{"compound": "Nb3CuAu2Zn6", "space_group": "No. 65", "method": "vdW-DF2", "average DOS within approximately ±0.4 eV of the Fermi level [states/eV per atom]": 0.462}
{"compound": "Co2NiPt2Cu", "space_group": "No. 139", "method": "HSE06", "average DOS within approximately ±0.4 eV of the Fermi level [states/eV per atom]": 0.335, "spin polarisation in the vicinity of the Fermi level [%]": -41.74, "largest local magnetic moment (spin contribution) [μ_B]": 2.421, "mixing energy relative to Co2Pt3Cu and Co2Ni3Cu in the P4/mmm structure [meV per atom]": -50.48}
{"compound": "WTe3Se8", "space_group": "No. 166", "system": "at 1 GPa", "method": "r²SCAN+rVV10", "remark": "doubtful", "average DOS within approximately ±0.4 eV of the Fermi level [states/eV per atom]": 0.355}
{"compound": "TiMnAu4", "space_group": "No. 65", "method": "LDA (VWN)", "average DOS within approximately ±0.4 eV of the Fermi level [states/eV per atom]": 0.502, "spin polarisation in the vicinity of the Fermi level [%]": 16.10, "largest local magnetic moment (spin contribution) [μ_B]": 3.946}
{"compound": "Ru4Cu3NiP4", "space_group": "No. 215", "system": "on the lattice of Ru4NiPd3P4", "method": "r²SCAN+rVV10", "remark": "doubtful", "average DOS within approximately ±0.4 eV of the Fermi level [states/eV per atom]": 0.432}
{"compound": "Ti8Fe2ZnCd", "space_group": "I4/mmm", "system": "+0.75% uniaxial strain along [001]", "method": "r²SCAN+rVV10", "average DOS within approximately ±0.4 eV of the Fermi level [states/eV per atom]": 0.700, "total energy per atom referenced to zero strain [meV per atom]": 0.332, "σ (uniaxial, tension positive) [GPa]": 0.791}
{"compound": "Co2Ni2AsP", "space_group": "No. 74", "method": "WC", "remark": "doubtful: the average over energy may be far from the value at the Fermi level itself, and can even change the other way", "average DOS within approximately ±0.4 eV of the Fermi level [states/eV per atom]": 0.454}
{"compound": "AlGa3N3P", "space_group": "No. 8", "method": "PBEsol", "average DOS within approximately ±0.4 eV of the Fermi level [states/eV per atom]": 0.038, "highest Gamma-point phonon wavenumber of the calculated cell [cm-1]": 598.7, "mixing energy relative to Ga4N3P and Al4N3P in the Cm structure [meV per atom]": -3.489}
{"compound": "TiRhCoNi", "space_group": "Pmmm", "method": "PBEsol", "average DOS within approximately ±0.4 eV of the Fermi level [states/eV per atom]": 0.995, "spin polarisation in the vicinity of the Fermi level [%]": -22.78, "highest Gamma-point phonon wavenumber of the calculated cell [cm-1]": 288.5, "largest local magnetic moment (spin contribution) [μ_B]": 0.973, "mixing energy relative to TiRhCo2 and TiRhNi2 in the P4/mmm structure [meV per atom]": 5.249}
{"compound": "Ti3V3C4Si2", "space_group": "No. 156", "method": "HSE06", "average DOS within approximately ±0.4 eV of the Fermi level [states/eV per atom]": 0.281}
{"compound": "Cd2CuZnO4", "space_group": "No. 111", "method": "PBEsol", "average DOS within approximately ±0.4 eV of the Fermi level [states/eV per atom]": 0.416, "spin polarisation in the vicinity of the Fermi level [%]": -24.28, "polycrystalline shear modulus in the Voigt-Reuss-Hill approximation [GPa]": 16.20, "VRH-averaged elastic modulus E [GPa]": 45.24, "highest Gamma-point phonon wavenumber of the calculated cell [cm-1]": 521.7, "largest local magnetic moment (spin contribution) [μ_B]": 0.571}
{"compound": "Ti6ReMoNi4", "space_group": "I4/mmm", "method": "LDA (VWN)", "average DOS within approximately ±0.4 eV of the Fermi level [states/eV per atom]": 1.057}
{"compound": "In4AsP3", "space_group": "No. 221", "method": "r²SCAN+D4", "average DOS within approximately ±0.4 eV of the Fermi level [states/eV per atom]": 0.480, "mixing energy relative to InP and InAs in the Fm-3m structure [meV per atom]": 8.841}
{"compound": "Ta2GaAl", "space_group": "No. 5", "method": "LDA", "average DOS within approximately ±0.4 eV of the Fermi level [states/eV per atom]": 0.452}
{"compound": "MgHf2In", "space_group": "C2/m", "method": "vdW-DF3-opt1", "average DOS within approximately ±0.4 eV of the Fermi level [states/eV per atom]": 0.844}
{"compound": "PdInSn", "space_group": "No. 216", "method": "TM", "average DOS within approximately ±0.4 eV of the Fermi level [states/eV per atom]": 0.368}
{"compound": "AgInSeS", "space_group": "No. 6", "method": "r2SCAN", "average DOS within approximately ±0.4 eV of the Fermi level [states/eV per atom]": 0.064, "highest Gamma-point phonon wavenumber of the calculated cell [cm-1]": 344.8, "mixing energy relative to AgInS2 and AgInSe2 in the Pmn21 structure [meV per atom]": 2.771}
{"compound": "W2Mo2Si7Ge", "space_group": "I4mm", "system": "at 1.5 GPa", "method": "HSE06", "average DOS within approximately ±0.4 eV of the Fermi level [states/eV per atom]": 0.065}
{"compound": "V5Cu", "space_group": "No. 10", "method": "PBEsol", "average DOS within approximately ±0.4 eV of the Fermi level [states/eV per atom]": 1.185, "highest Gamma-point phonon wavenumber of the calculated cell [cm-1]": 295.5}
{"compound": "LuSbO2", "space_group": "No. 12", "method": "PBEsol", "average DOS within approximately ±0.4 eV of the Fermi level [states/eV per atom]": 0.188, "highest Gamma-point phonon wavenumber of the calculated cell [cm-1]": 564.5}
{"compound": "PtPb", "space_group": "P63/mmc", "method": "r²SCAN+SOC", "average DOS within approximately ±0.4 eV of the Fermi level [states/eV per atom]": 0.467}
{"compound": "1T-ZrTe2", "method": "OFR2", "average DOS within approximately ±0.4 eV of the Fermi level [states/eV per atom]": 0.278}
{"compound": "SnGeSi4", "space_group": "No. 156", "system": "-0.8% uniaxial strain along [0001]", "method": "r2SCAN", "average DOS within approximately ±0.4 eV of the Fermi level [states/eV per atom]": 0.062, "total energy per atom referenced to zero strain [meV per atom]": 0.716, "σ (uniaxial, tension positive) [GPa]": -1.281}
{"compound": "TaNb5S6", "space_group": "P-31m", "system": "+3% biaxial strain in the (0001) plane, other dimensions held", "method": "TM", "average DOS within approximately ±0.4 eV of the Fermi level [states/eV per atom]": 0.648, "total energy per atom referenced to zero strain [meV per atom]": 31.60, "average in-plane stress (tensile positive) [GPa]": 10.71}